Computed values

formula & space group & case & functional & result \\
\hline
rhombohedral LiGaF$_{4}$ & R-3m & lattice parameters set to LiInF$_{4}$ values & PBE+D3(BJ) & calculated E$_{g}$^dir 4.097 eV \\
trigonal Ga$_{3}$PAsSb & P3m1 & - & PET-MAD-S 1.6 (machine-learned potential) & G$_{Hill}$ 38.50 GPa; E$_{Hill}$ 95.62 GPa; elastic tensor component C$_{11}$ 116.0 GPa; elastic tensor component C$_{12}$ 35.34 GPa; elastic tensor component C$_{13}$ 29.82 GPa; elastic tensor component C$_{33}$ 134.0 GPa \\